First-principles data

Task: estimate the DFT (r2SCAN) result for orthorhombic HfTi₂Fe₃Ir₃Ga₃ (Imm2, no. 44).
Answer: crystal density 12.45 g/cm3, mean nearest-neighbour distance 2.576 angstrom, lattice parameter along the a axis 4.257 angstrom, cell parameter along the b axis 12.77 angstrom, lattice constant c 6.027 angstrom and average nearest-neighbor distance around Ir (CN = 14) 2.781 angstrom

Task: estimate the hybrid DFT (HSE06) result for hexagonal BaGaGe (P6̄m2, no. 187).
Answer: DOS within ~0.4 eV of EF 0.392 states/eV per atom

Task: estimate the AM05 result for tetragonal CaZr₄Zn₅(101) surface (P4/mmm, no. 123) (6.6 Å film) (remark: doubtful: it includes the strain energy of another functional's geometry).
Answer: surface energy per unit area 2.0 J m-2

Task: estimate the hybrid DFT (HSE06) result for substitutional Zn on the Li site (Zn_Li) (next to 3 Bi) in hexagonal Li₂Ba₂SbBi (P6̄m2, no. 187) (1 in 8).
Answer: calculated max. energy gap near EF 0.606 eV and calculated electronic gap between occupied and empty levels 0.000 eV